According to r2SCAN meta-GGA, P42/nmc tetragonal Hf$_{0.5}$Zr$_{0.5}$O$_2$, Y on 6.25% of cation sites, compensating O vacancies on 1.56% of O sites (in-plane cell vectors of the polar phase's (111) plane scaled by 0% biaxial strain, own orientation of lowest energy, one special quasi-random Hf$_{15}$Zr$_{15}$Y$_2$O$_{63}$ cell) (remark: not checked against measurements) has a smallest of the three pseudocubic lattice parameters of 5.092 Å, a pseudocubic lattice parameter b$_{pc}$, with a$_{pc}$ ≤ b$_{pc}$ ≤ c$_{pc}$ of 5.103 Å and a length of the longest pseudocubic cell edge of 5.201 Å. According to DFT (PBEsol), hexagonal LiYGa$_4$ (space group P$\bar{6}$m2, No. 187) (r2SCAN-relaxed structure) has an average Fermi velocity of 6.33 ×10⁵ m/s. According to rev-vdW-DF2//r2SCAN+rVV10, the etch step (*O)3SiH + HCl(g) → (*O)3SiCl + H2(g) (HCl replacing H) on α-cristobalite SiO2(101) with 4.9 Si-H per nm² (supercell cross-section 1.63 nm²) (remark: not checked against measurements) has a ΔE$_{ads}$ prior to reaction (< 0 when bound) of -0.25 eV, an energy of the separated products relative to the separated reactants of -0.90 eV, a reaction energy from separated reactants to adsorbed products of -0.97 eV and a desorption energy of the gas-phase product of 0.07 eV. According to PBEsol ΔSCF on r2SCAN+rVV10 geometries, a surface W atom (bonded to 10 W, and to O of the adsorbate; level with the adsorbate-free surface's top heavy atom) beside the adsorbed product of the step MoO2Cl2 → MoO2Cl* + Cl* on clean W(110) surface (at a coverage of 0.88/nm²) (remark: its lab check passed, but had no case like this; the product may have lower forms) has a W 4f7/2 binding energy (referenced to the Fermi level, calibrated to one measured line) of 31.22 eV and a tungsten 4f7/2 core-electron binding energy shift (ΔCEBE) from the same level in the substrate of -0.17 eV. At the CCSD(T)//ωB97X-D3(BJ) level, the gas-phase electron-impact dissociative ionization GaH$_2$Br + e⁻ → H⁺ + GaHBr + 2e⁻ (remark: not checked against measurements) shows a reaction threshold energy from thermochemistry at 0 K of 16.93 eV. At the ωB97M-V//ωB97X-D3(BJ) level, the gas-phase dissociative ionization e⁻ + IrCp(CNMe) → Ir(CNMe)⁺ + Cp + 2 e⁻ (CNMe: methyl isocyanide) (remark: not checked against measurements; a ground state's spin is unsure) shows a reaction threshold energy from thermochemistry at 0 K of 10.31 eV. At the harmonic transition-state theory on RPBE//rev-vdW-DF2 level, the reaction Al(N(CH3)2)* + H* → Al* + HN(CH3)2* on Al-terminated RuAl(100) shows a common logarithm of the rate constant of the forward reaction in s⁻¹ per site, at 200 °C and unit coverages of -4.9, a common logarithm of the rate constant of the forward reaction in s⁻¹ per site, at 300 °C and unit coverages of -1.6, a common logarithm of the rate constant of the forward reaction in s⁻¹ per site, at 400 °C and unit coverages of 0.7 and a base-10 logarithm of the per-site reverse rate constant in s⁻¹ at 300 °C and unit coverages of 2.6. At the LAK ΔSCF on r2SCAN geometries level, an O atom (neighbours Ga at 1.82 Å (which has 4 O), Ga at 1.90 Å (5 O), Ga at 1.97 Å (5 O)) in amorphous Ga$_2$O$_3$ (sample 3, generated by quenching, no defect introduced) (remark: not checked against measurements; a learned potential made the glass) shows an O 1s BE shift vs. mean O BE of the defect-free film of -0.27 eV. At the transition-state theory on r2SCAN+rVV10 (no better than guessing on published processes) level, the initial uptake of MoCl5 after the inhibitor trichloro(propyl)silane (100 Pa; a full layer wherever it stays) on bare Mo(110) versus amorphous SiO2 with 4.1 OH per nm² (precursor at 10 Pa) (remark: this method missed its lab check on sticking probabilities; first steps on ideal surfaces, not a film's selectivity; one patch of a glass that a learned potential made; the slab has a lower form; this approach missed its lab check on selectivity; uptake on Mo(110) is rough; uptake on SiO2 may be too low) shows an orders of magnitude by which uptake on Mo(110) is faster than on SiO$_2$ at 250 °C of 1.0. At the r2SCAN meta-GGA level, Ca substituting for Cu at the unstable stacking fault for 1/2[1$\bar{1}$0] slip on (110) in cubic Cu (space group Fm$\bar{3}$m, No. 225) shows a Bader charge of Ca at the site nearest the fault plane of 1.25 e, a d$_{min}$(Ca–X) at the site nearest the fault plane, X = any neighboring atom of 2.527 Å, a QTAIM charge of Ca at a site remote from the fault of 1.20 e, a nearest-neighbor distance of Ca far from the fault of 2.648 Å and a relaxation volume at a bulk-like site far from the fault plane of 14.2 Å3. At the HSE06 on r2SCAN+rVV10 geometries level, the polar Pca2₁ phase of Hf$_{0.5}$Zr$_{0.5}$O$_2$ with 6.25 cat.% Ce (in-plane cell vectors of the polar phase's (111) plane scaled by -1% biaxial strain, own orientation of lowest energy, one special quasi-random Hf$_{15}$Zr$_{15}$Ce$_2$O$_{64}$ cell) (remark: not checked against measurements) shows a ΔE$_{HOMO}$ relative to the polar Pca2_1 film, aligned at the anions of 0.00 eV and a conduction-band offset relative to the polar Pca21 film (anion-aligned) of 0.00 eV. At the HISS level, self-trapped holes (a peroxide at charge +2) in amorphous In-Ga-Zn oxide (In:Ga:Zn = 1:1:2) (on atoms within a few Å of an O site at the top of the valence band, originally bonded to Zn at 1.82 Å, Zn at 1.91 Å, In at 2.14 Å) (remark: a learned potential made the glass; not checked against measurements, and a related check on crystals missed; a single hole may be bound too weakly; one site in one model; its electronic state is unsure) shows a trap depth E$_c$ − E$_t$ (2+/1+) of 1.55 eV, a donor ionization energy (1+/0) of 3.00 eV, a trap level E$_t$ − E$_v$ (2+/1+) of 1.79 eV and a trap level E$_t$ − E$_v$ (1+/0) of 0.34 eV. At the HSE06 hybrid DFT level, a pair made of substitutional germanium and the iron interstitial in diamond cubic Si (charge +1, spin 3/2, about Cs symmetry, nucleus: Si with 4 Si at 2.36 to 2.42 Å and 1 Fe at 2.71 Å, 2.71 Å from the atom with the most spin, mean of 2 alike) shows a ∫(ρ↑ − ρ↓) dV over the atom's Voronoi cell of 0.010 electrons, an integrated s spin density inside the atomic PAW sphere of 0.002 electrons, a site-projected net spin of p character (PAW sphere) of 0.004 electrons and a N$_d$↑ − N$_d$↓ in the atom's PAW sphere of 0.001 electrons. According to transition-state theory on optB88-vdW//r2SCAN+rVV10, RuO4 adsorbed on a full inhibitor layer of ethanol (bound by EtOH → C2H5O* + ½ H2; 5.7 per nm²), less one molecule per cell, on bare Ru(0001) (1.57 nm² cell) (remark: not checked against measurements; the adsorbed precursor is ionized, so this holds only at about one per cell; with estimated vibrations) has an Arrhenius activation energy of molecular desorption at 250 °C of 1.01 eV, a log10 of the molecular desorption rate constant in s⁻¹ at 150 °C of 3.3, a log10 of the molecular desorption rate constant in s⁻¹ at 250 °C of 5.7 and a log10 of the molecular desorption rate constant in s⁻¹ at 350 °C of 7.2. At the ωB97M-V//ωB97X-D3(BJ) level, the SnF(OH)$_2$⁺ + OH dissociation channel of isolated SnF(OH)$_3$⁺ (remark: not checked against measurements) shows a dissociation energy (T = 0 K) of 1.30 eV. According to RPBE-D3//r2SCAN+rVV10, CO adsorbate on 4H-SiC(0001) with a complete Si–H termination layer (molecular adsorption, coverage 1.02 nm⁻²) (remark: not checked against measurements) has an adsorption energy, negative when adsorption is favourable of -0.10 eV.